Crystal	Space group	Case	Functional	Remark	Computed width of the largest electronic gap close to EF [eV]	Computed HOMO-LUMO gap [eV]
GeSi₈C	#8	substitutional tin on the germanium site, 1 in 4	HSE06	doubtful: the cell isn't fully relaxed	0.247	0.247